amorphous indium gallium zinc oxide with an atomic ratio of In:Ga:Zn = 1:3:2, O atom (bonded to 2 Ga and 1 Zn; 3.83 Å from the defect) at an O vacancy holding one H (charge -1; as H on metal; the missing O was bonded to 1 Ga and 3 Zn; nearest metals Ga at 1.6 Å, Zn at 1.6 Å, Ga at 2.0 Å, Ga at 3.2 Å and Ga at 3.3 Å) by LAK on r²SCAN geometries (remark: such values missed their lab check; a learned potential made the glass; it may ionize in a larger cell; metals trap two of the electrons, and in HSE06 such forms are almost never as stable as charge +1) => quadrupole coupling C_Q of ¹⁷O 4.47 MHz
InGaZnO4 in a low-density amorphous state at 5.24 g/cm³, O atom (bonded to 1 In, 1 Ga and 2 Zn; 2.36 Å from the defect) at an O vacancy (charge 0; the missing O was bonded to 2 Ga and 1 Zn; nearest metals Ga at 1.5 Å, Ga at 1.6 Å, Zn at 1.9 Å, Zn at 3.1 Å and Ga at 3.7 Å) by LAK on r²SCAN geometries (remark: such values missed their lab check; a learned potential made the glass) => quadrupole coupling C_Q of ¹⁷O 2.96 MHz
amorphous indium gallium zinc oxide with an atomic ratio of In:Ga:Zn = 2:1:2, O atom (bonded to 1 In, 2 Ga and 1 Zn at 1.85 to 2.19 Å), defect-free, melt-quenched sample 1 by LAK on r²SCAN geometries (remark: such values missed their lab check; a learned potential made the glass) => quadrupole coupling C_Q of ¹⁷O 2.48 MHz
amorphous oxide of In and Ga in the atomic ratio 1:1, O atom (bonded to 2 In and 1 Ga; 3.79 Å from the defect) at interstitial H (charge -1; as a hydroxyl; nearest metals In at 2.7 Å, In at 2.7 Å, Ga at 2.9 Å, In at 3.0 Å and In at 3.0 Å) by LAK on r²SCAN geometries (remark: such values missed their lab check; a learned potential made the glass; metals trap two of the electrons, and in HSE06 such forms are almost never as stable as charge +1) => quadrupole coupling C_Q of ¹⁷O 3.78 MHz
amorphous indium gallium zinc oxide with an atomic ratio of In:Ga:Zn = 5:1:3, O atom (bonded to 2 In and 1 Ga at 1.93 to 2.22 Å), defect-free, melt-quenched sample 3 by HSE06 on r²SCAN geometries (remark: such values missed their lab check; a learned potential made the glass) => quadrupole coupling C_Q of ¹⁷O -3.50 MHz
amorphous indium gallium zinc oxide with an atomic ratio of In:Ga:Zn = 4:1:1, O atom (bonded to 2 In and 2 Zn; 3.50 Å from the defect) at interstitial H (charge -1; as a hydroxyl; nearest metals In at 2.3 Å, Zn at 2.4 Å, In at 2.6 Å, In at 2.7 Å and In at 3.4 Å) by HSE06 on r²SCAN geometries (remark: such values missed their lab check; a learned potential made the glass; it may ionize in a larger cell; metals trap two of the electrons, and in HSE06 such forms are almost never as stable as charge +1; includes a lasting rearrangement of the glass) => quadrupole coupling C_Q of ¹⁷O 1.45 MHz
am-In2O3, O atom (bonded to 4 In; 3.93 Å from the defect) at interstitial H (charge -1; as H on metal; nearest metals In at 1.9 Å, In at 2.0 Å, In at 2.8 Å, In at 2.8 Å and In at 3.3 Å) by HSE06 on r²SCAN geometries (remark: such values missed their lab check; a learned potential made the glass; usually not the lowest form at this charge; the sign means little, as η is near 1) => quadrupole coupling C_Q of ¹⁷O -1.53 MHz
amorphous oxide of In and Ga in the atomic ratio 1:2, O atom (bonded to 2 In and 1 Ga; 2.69 Å from the defect) at an O vacancy holding one H (charge +1; as H on metal; the missing O was bonded to 2 In and 1 Ga; nearest metals Ga at 1.9 Å, In at 2.2 Å, In at 2.4 Å, Ga at 3.0 Å and Ga at 3.4 Å) by r²SCAN (remark: such values missed their lab check; a learned potential made the glass) => quadrupole coupling C_Q of ¹⁷O 6.38 MHz, field-gradient asymmetry η 0.33
am-Ga2O3, O atom (bonded to 3 Ga; 3.30 Å from the defect) at an O vacancy holding two H (charge 0; as two H on metals; the missing O was bonded to 3 Ga; nearest metals Ga at 1.6 Å, Ga at 1.8 Å, Ga at 2.7 Å, Ga at 2.8 Å and Ga at 3.4 Å) by HSE06 on r²SCAN geometries (remark: such values missed their lab check; a learned potential made the glass) => quadrupole coupling C_Q of ¹⁷O 6.15 MHz
amorphous In-Ga-Zn oxide (In:Ga:Zn = 1:1:2), O atom (bonded to 2 In and 2 Zn; 2.96 Å from the defect) at an O vacancy holding one H (charge +1; as H on metal; the missing O was bonded to 2 In and 2 Zn; nearest metals Zn at 1.8 Å, In at 2.1 Å, In at 2.3 Å, Zn at 2.5 Å and In at 3.1 Å) by HSE06 on r²SCAN geometries (remark: such values missed their lab check; a learned potential made the glass) => quadrupole coupling C_Q of ¹⁷O -4.12 MHz
amorphous In-Ga-Zn oxide (In:Ga:Zn = 3:2:1), O atom (bonded to 1 In, 2 Ga and 1 Zn; 2.50 Å from the defect) at an O vacancy holding two H (charge 0; as two H on metals; the missing O was bonded to 2 In and 1 Zn; nearest metals In at 2.0 Å, Zn at 2.3 Å, In at 2.4 Å, Ga at 2.8 Å and Ga at 3.4 Å) by LAK on r²SCAN geometries (remark: such values missed their lab check; a learned potential made the glass) => quadrupole coupling C_Q of ¹⁷O -2.87 MHz
amorphous indium gallium zinc oxide with an atomic ratio of In:Ga:Zn = 2:3:1, O atom (bonded to 2 Ga and 1 Zn; 3.73 Å from the defect) at interstitial H (charge +1; as a hydroxyl; nearest metals Ga at 2.4 Å, Ga at 2.7 Å, In at 2.7 Å, Zn at 2.8 Å and Ga at 2.9 Å) by LAK on r²SCAN geometries (remark: such values missed their lab check; a learned potential made the glass) => quadrupole coupling C_Q of ¹⁷O 4.64 MHz
amorphous indium gallium zinc oxide with an atomic ratio of In:Ga:Zn = 4:2:3, O atom (bonded to 3 In and 1 Ga; 3.83 Å from the defect) at an O vacancy holding two H (charge +2; as one H on metal and a hydroxyl; the missing O was bonded to 4 In; nearest metals In at 2.1 Å, In at 2.3 Å, In at 2.6 Å, In at 2.6 Å and In at 3.3 Å) by r²SCAN (remark: such values missed their lab check; a learned potential made the glass) => quadrupole coupling C_Q of ¹⁷O -2.43 MHz, field-gradient asymmetry η 0.82
amorphous oxide of In and Zn in the atomic ratio 1:5, O atom (bonded to 4 Zn; 3.25 Å from the defect) at an O vacancy holding two H (charge +2; as one H on metal and a hydroxyl; the missing O was bonded to 3 In; nearest metals In at 2.1 Å, In at 2.2 Å, In at 2.9 Å, Zn at 3.5 Å and In at 3.6 Å) by LAK on r²SCAN geometries (remark: such values missed their lab check; a learned potential made the glass) => quadrupole coupling C_Q of ¹⁷O -2.00 MHz
amorphous indium gallium zinc oxide with an atomic ratio of In:Ga:Zn = 2:2:1, O atom (bonded to 2 In and 1 Ga at 1.88 to 2.18 Å), defect-free, melt-quenched sample 3 by HSE06 on r²SCAN geometries (remark: such values missed their lab check; a learned potential made the glass) => quadrupole coupling C_Q of ¹⁷O 4.55 MHz
amorphous indium gallium zinc oxide with an atomic ratio of In:Ga:Zn = 3:1:2, O atom (bonded to 2 In and 1 Zn at 1.89 to 2.12 Å), defect-free, melt-quenched sample 2 by LAK on r²SCAN geometries (remark: such values missed their lab check; a learned potential made the glass) => quadrupole coupling C_Q of ¹⁷O 3.67 MHz
amorphous In-Ga-Zn oxide (In:Ga:Zn = 2:1:3), O atom (bonded to 1 In, 1 Ga and 2 Zn; 3.36 Å from the defect) at an O vacancy holding two H (charge 0; as two H on metals; the missing O was bonded to 1 In and 2 Zn; nearest metals Zn at 2.2 Å, In at 2.2 Å, Zn at 2.4 Å, In at 2.9 Å and Zn at 3.2 Å) by HSE06 on r²SCAN geometries (remark: such values missed their lab check; a learned potential made the glass) => quadrupole coupling C_Q of ¹⁷O 2.30 MHz
amorphous oxide of In and Zn in the atomic ratio 1:1, O atom (bonded to 2 In and 1 Zn; 1.47 Å from the defect) at interstitial H (charge +1; as a hydroxyl; nearest metals Zn at 2.2 Å, Zn at 2.3 Å, In at 2.4 Å, Zn at 2.8 Å and In at 2.9 Å) by LAK on r²SCAN geometries (remark: such values missed their lab check; a learned potential made the glass) => quadrupole coupling C_Q of ¹⁷O 2.91 MHz
amorphous oxide of Ga and Zn in the atomic ratio 2:1, O atom (bonded to 2 Ga and 1 Zn; 3.98 Å from the defect) at interstitial H (charge -1; as H on metal; nearest metals Zn at 1.6 Å, Zn at 1.7 Å, Zn at 2.4 Å, Zn at 2.8 Å and Ga at 3.5 Å) by r²SCAN (remark: such values missed their lab check; a learned potential made the glass; usually not the lowest form at this charge; includes a lasting rearrangement of the glass) => quadrupole coupling C_Q of ¹⁷O -4.69 MHz, field-gradient asymmetry η 0.82
amorphous indium gallium zinc oxide with an atomic ratio of In:Ga:Zn = 1:2:1, O atom (neighbours Ga at 1.88 Å (which has 4 O), Ga at 1.93 Å (4 O), In at 2.11 Å (6 O), In at 2.51 Å (6 O); 2.37 Å from the defect) at an O vacancy holding one H (charge -1; as H on metal; the missing O was bonded to 1 In and 2 Ga; nearest metals In at 1.6 Å, Ga at 1.7 Å, Ga at 2.0 Å, Zn at 3.4 Å and In at 3.8 Å) by LAK on r²SCAN geometries (remark: such values missed their lab check; a learned potential made the glass; metals trap two of the electrons, and in HSE06 such forms are almost never as stable as charge +1) => quadrupole coupling C_Q of ¹⁷O 3.14 MHz, field-gradient asymmetry η 0.33
amorphous oxide of In and Zn in the atomic ratio 2:1, O atom (bonded to 4 In at 2.12 to 2.40 Å), defect-free, melt-quenched sample 2 by LAK on r²SCAN geometries (remark: such values missed their lab check; a learned potential made the glass) => quadrupole coupling C_Q of ¹⁷O 2.73 MHz
amorphous indium gallium zinc oxide with an atomic ratio of In:Ga:Zn = 3:1:1, O atom (neighbours Ga at 1.91 Å (which has 5 O), Zn at 1.98 Å (4 O), Zn at 2.06 Å (5 O), In at 2.08 Å (6 O); 3.38 Å from the defect) at an O vacancy (charge 0; the missing O was bonded to 2 In and 1 Zn; nearest metals In at 1.7 Å, Zn at 1.8 Å, In at 1.9 Å, In at 3.3 Å and Zn at 3.3 Å) by LAK on r²SCAN geometries (remark: such values missed their lab check; a learned potential made the glass; it may ionize in a larger cell; includes a lasting rearrangement of the glass) => quadrupole coupling C_Q of ¹⁷O 0.90 MHz, field-gradient asymmetry η 0.46
amorphous indium gallium zinc oxide with an atomic ratio of In:Ga:Zn = 1:4:1, O atom (bonded to 1 In and 2 Ga; 3.01 Å from the defect) at an O vacancy (charge 0; the missing O was bonded to 1 In and 2 Ga; nearest metals Ga at 1.3 Å, Ga at 1.7 Å, In at 2.5 Å, Ga at 3.1 Å and Ga at 3.4 Å) by LAK on r²SCAN geometries (remark: such values missed their lab check; a learned potential made the glass) => quadrupole coupling C_Q of ¹⁷O 4.45 MHz
amorphous indium gallium zinc oxide with an atomic ratio of In:Ga:Zn = 1:3:6, O atom (bonded to 3 Ga and 1 Zn; 2.97 Å from the defect) at an O vacancy (charge 0; the missing O was bonded to 1 Ga and 3 Zn; nearest metals Ga at 1.6 Å, Zn at 1.6 Å, Zn at 1.9 Å, Zn at 2.5 Å and Zn at 3.3 Å) by LAK on r²SCAN geometries (remark: such values missed their lab check; a learned potential made the glass) => quadrupole coupling C_Q of ¹⁷O -2.23 MHz
amorphous oxide of In and Ga in the atomic ratio 3:1, O atom (bonded to 3 In; 3.61 Å from the defect) at an O vacancy (charge +2; the missing O was bonded to 2 In and 1 Ga; nearest metals In at 2.1 Å, Ga at 2.4 Å, In at 2.8 Å, In at 3.1 Å and In at 3.5 Å) by LAK on r²SCAN geometries (remark: such values missed their lab check; a learned potential made the glass; includes a lasting rearrangement of the glass) => quadrupole coupling C_Q of ¹⁷O 5.41 MHz
amorphous oxide of Ga and Zn in the atomic ratio 1:5, O atom (bonded to 4 Zn; 3.13 Å from the defect) at an O vacancy (charge +2; the missing O was bonded to 4 Zn; nearest metals Zn at 1.9 Å, Zn at 2.4 Å, Zn at 2.7 Å, Zn at 2.8 Å and Ga at 3.1 Å) by LAK on r²SCAN geometries (remark: such values missed their lab check; a learned potential made the glass; includes a lasting rearrangement of the glass) => quadrupole coupling C_Q of ¹⁷O -2.23 MHz
amorphous In-Ga-Zn oxide (In:Ga:Zn = 10:1:1), O atom (bonded to 3 In at 2.08 to 2.12 Å), defect-free, quenched sample 2 by r²SCAN (remark: such values missed their lab check; a learned potential made the glass) => quadrupole coupling C_Q of ¹⁷O 5.00 MHz, field-gradient asymmetry η 0.59
amorphous oxide of In and Ga in the atomic ratio 2:1, O atom (bonded to 2 In and 1 Ga at 1.84 to 2.19 Å), defect-free, melt-quenched sample 1 by r²SCAN with semicore states (remark: such values missed their lab check; a learned potential made the glass) => quadrupole coupling C_Q of ¹⁷O 5.30 MHz
amorphous oxide of In and Zn in the atomic ratio 1:3, O atom (bonded to 2 In and 2 Zn; 3.80 Å from the defect) at an O vacancy holding one H (charge +1; as H on metal; the missing O was bonded to 2 In and 2 Zn; nearest metals Zn at 1.8 Å, Zn at 2.3 Å, In at 2.5 Å, In at 2.6 Å and Zn at 2.8 Å) by r²SCAN (remark: such values missed their lab check; a learned potential made the glass) => quadrupole coupling C_Q of ¹⁷O 2.07 MHz, field-gradient asymmetry η 0.34
amorphous indium gallium zinc oxide with an atomic ratio of In:Ga:Zn = 5:1:6, O atom (bonded to 2 In and 2 Zn at 2.02 to 2.36 Å), defect-free, melt-quenched sample 4 by HSE06 on r²SCAN geometries (remark: such values missed their lab check; a learned potential made the glass; the sign means little, as η is near 1) => quadrupole coupling C_Q of ¹⁷O 2.65 MHz